At the HSE06-D3(BJ) on r2SCAN+rVV10 geometries level, a stack of MoS2, WS2 and WS2 (bottom to top) in AbA CaC BcB stacking (stacking notation starts at the bottom, capitals mark anions, common in-plane lattice imposed on the layers) (remark: not checked against measurements) shows a dipole potential step (upper vacuum relative to lower vacuum) of 122.2 mV and a perpendicular 2D polarization P_⊥ (positive from bottom to top) of 1.082 pC/m.

According to HSE06-D3(BJ) on r2SCAN+rVV10 geometries, a 5-layer stack of WS2 in AbA BaB AcA CbC BcB stacking (sites lettered from the bottom, anions in capitals) (remark: not checked against measurements) has a dipole potential step (upper vacuum relative to lower vacuum) of -99.8 mV and a perpendicular 2D polarization P_⊥ (positive from bottom to top) of -0.884 pC/m.

According to HSE06-D3(BJ) on r2SCAN+rVV10 geometries, a stack of 5 MoS2 monolayers arranged as AbA BcB AbA BaB AbA (anion positions in capital letters, lowest atomic plane first) (remark: not checked against measurements) has a dipole potential step (upper vacuum relative to lower vacuum) of 1.0 mV and a perpendicular 2D polarization P_⊥ (positive from bottom to top) of 0.009 pC/m.

According to optB86b-vdW, a bilayer of H-WSTe (S-W-Te from the bottom) on WSe2 in AbA BcB stacking (stacking notation starts at the bottom, capitals mark anions, common in-plane lattice imposed on the layers) (remark: not checked against measurements) has a dipole potential step (upper vacuum relative to lower vacuum) of 1273.4 mV, an ω_shear (rigid layers) of 16.1 1/cm and a wavenumber of the rigid-layer breathing mode of 26.0 1/cm.

At the rev-vdW-DF2 level, the AbBcA BaCcB structure of bilayer α-In2Se3 with octahedral sides in and tetrahedral sides out (out-of-plane pressure of 8 GPa, stacking labeled bottom to top, anions in uppercase) (remark: not checked against measurements; rough, as the gap is nearly or fully closed; a layer's own planes slip at some shifts, so it may keep its form only by symmetry; the stacking is a saddle in r2SCAN+rVV10 once the layers' own planes may shear) shows a dipole potential step (upper vacuum relative to lower vacuum) of 77.2 mV, an ω_shear (rigid layers) of 27.4 1/cm, a wavenumber of the rigid-layer breathing mode of 47.9 1/cm and a site-averaged interlayer electrostatic potential difference φ_upper − φ_lower of 77.8 mV.

According to rev-vdW-DF2 in Quantum ESPRESSO on VASP's geometries, a two-layer WSe2/MoSSe heterostack (bottom to top: WSe2, then S-Mo-Se, on sites AbA BaB) (stacking notation starts at the bottom, capitals mark anions, common in-plane lattice imposed on the layers) (remark: not checked against measurements; a Janus layer's step is sensitive to this code's pseudopotentials) has a dipole potential step (upper vacuum relative to lower vacuum) of 539.1 mV.

At the HSE06-D3(BJ) on r2SCAN+rVV10 geometries level, 8L WSe2 (AbA BcB CaC AbA BcB CaC AbA BcB stacking) (anion positions in capital letters, lowest atomic plane first) (remark: not checked against measurements) shows a dipole potential step (upper vacuum relative to lower vacuum) of -320.7 mV and a perpendicular 2D polarization P_⊥ (positive from bottom to top) of -2.840 pC/m.